According to r2SCAN ΔSCF, a Ga atom (with a share of the trapped electrons; neighbours O at 1.89, 1.90 and 2.00 Å; nearest metal Ga at 2.65 Å; 1.51 Å from the defect) at an O vacancy (charge 0; the missing O was bonded to 2 Ga and 2 Zn; nearest metals Ga at 1.5 Å, Ga at 1.6 Å, Zn at 2.5 Å, Zn at 2.8 Å and Zn at 3.3 Å) in amorphous In-Ga-Zn-O (In:Ga:Zn = 1:1:4) (remark: not checked against measurements; a learned potential made the glass; includes a lasting rearrangement of the glass) has a Ga 2p core-level shift (CLS) from the mean Ga binding energy in the pristine film of -0.49 eV.
According to HSE06, Fe on Ga's site next to Mg on Ga's site in β-Ga2O3 [C2/m] (charge 0, spin 2, on the Ga site with 6 O at a mean 2.00 Å and the Ga site with 6 O at a mean 2.00 Å, about C1 symmetry, nucleus: O with 2 Ga at 1.83 to 1.84 Å and 1 Fe at 1.97 Å, 1.97 Å from the atom with the most spin) has a smallest-magnitude principal value of the ¹⁷O hyperfine tensor of -18.8 MHz, a principal component of A(¹⁷O) with the second-largest magnitude of -22.9 MHz, a largest-magnitude principal value of the ¹⁷O hyperfine tensor of -30.2 MHz and a core-polarisation term of the isotropic ¹⁷O HFCC of 4.24 MHz.
At the HSE06+D3(BJ) level, an Cl-substituted O dangling bond (one Al back bond) near the amorphous Al2O3/monolayer MoS2 interface (0.3 Å into the amorphous Al2O3 from interface 2) (remark: one site in one model; includes a wider rearrangement of the stack; not checked against measurements) shows a passivation reaction energy (negative if exothermic) exchanging atoms with Cl2 molecules and O2 molecules (Fermi level at mid-gap of monolayer MoS2) of -0.48 eV.
At the optB88-vdW//rev-vdW-DF2 level, WOF4 adsorbed on the W-precovered (18.5 nm⁻²), Si-terminated (112) surface of tetragonal WSi2 (1.24 nm² cell) (remark: the same calculation in rev-vdW-DF2 missed its lab check on clean surfaces; an adsorbed state may be short-lived; it may split as it lands; the layer is metastable) shows an adsorbate binding energy (negative = attractive) of -5.48 eV.
At the r2SCAN level, the 15 O atoms (those within 4 Å of the defect) at an O vacancy holding one H (charge +1; as H on metal; the missing O was bonded to 2 In and 1 Ga; nearest metals In at 2.0 Å, Ga at 2.0 Å, In at 2.1 Å, Ga at 3.2 Å and Zn at 3.6 Å) in amorphous In-Ga-Zn-O (In:Ga:Zn = 2:1:2) (remark: not checked against measurements; a learned potential made the glass; includes a lasting rearrangement of the glass; without the cell's charged background, about 0.2 eV higher per unit of positive charge) shows an average O 1s XPS binding-energy shift (initial-state approximation, referenced to the same atoms without the defect) of 0.05 eV.
At the r2SCAN+rVV10 level, polar orthorhombic (Pca21) HfO2 with Ti on 6.25% of the cation sites ((001) film at +1% biaxial strain, one quasi-random Hf30Ti2O64 cell, lowest unconstrained path found for polarization reversal in 32 formula units) (remark: not checked against measurements; the path passes a structure below both polar states; the saddle is unconfirmed) shows a barrier height for polarization switching of 22.3 meV per formula unit.
At the PBEsol level, P on Ti's site in rock-salt TiC [Fm-3m] (remark: not checked against measurements) shows an isotropic elastic dipole (positive for lattice expansion) of -4.7 eV.
According to r2SCAN+rVV10, H-capped 4H-SiC(0001) with 6.1 H per nm² swapped for I (one H on every top Si before exchange) (0.98 nm² cell) (remark: on the hexagonally stacked one of this polytype's two terraces; this method missed its lab check on level shifts) has a valence band edge of the top half of the slab, referenced to the vacuum level of -5.29 eV and a LUMO level of the upper half of the slab relative to vacuum of -3.64 eV.
At the r2SCAN+rVV10 level, an isolated F atom on unsupported monolayer MoS2 (1H phase) with one upper-surface S vacancy (where it lands from above) shows a vertical height above the monolayer's mid-plane of 1.32 Å, a Bader effective charge of F of -0.71 e, a F magnetic moment integrated in the PAW sphere of 0.05 μB, a distance from the guest F to the nearest Mo atom in the sheet of 2.15 Å, a maximum displacement of the membrane atoms of 0.15 Å and a net spin moment of 1 μB.
At the r2SCAN level, an H atom (neighbours In at 1.80 Å (which has 5 O), In at 2.29 Å (4 O); nearest O at 2.74 and 2.77 Å) at an O vacancy holding one H (charge -1; as H on metal; the missing O was bonded to 4 In; nearest metals In at 1.9 Å, In at 1.9 Å, In at 2.2 Å, In at 2.7 Å and In at 3.9 Å) in amorphous In-Ga-Zn-O (In:Ga:Zn = 4:1:1) (remark: such values missed their lab check, which had only other elements; a learned potential made the glass; it may ionize in a larger cell; metals trap two of the electrons, and in HSE06 such forms are almost never as stable as charge +1) shows a ²H quadrupole coupling constant C_Q of 0.048 MHz and a ηQ of 0.21.
According to r2SCAN+rVV10, the etch step (*Ge)2(*GeCl)SiCl + Cl2(g) → (*Ge)2SiCl2 + *GeCl2 (Cl2 breaking the Si-Ge dimer bond) on Si0.5Ge0.5(100)-(2×1):Cl (one Cl per dimer atom) (at the Si that starts bonded to Cl at 2.04, Ge at 2.38, Ge at 2.39 and Ge at 2.46 Å, whose 2.46 Å bond breaks, 1.22 nm² cell) (remark: one random arrangement of the alloy) has a ZPE correction to the reactant adsorption energy of 0.02 eV and a ΔZPE_rxn (separated reactants → product) of 0.04 eV.
According to binary-encounter-Bethe (BEB) theory on G0W0 levels//ωB97X-D3(BJ), gaseous Sb4 (name: tetraantimony) (remark: not checked against measurements) has an electron energy at the peak of the ionisation cross section of 44 eV.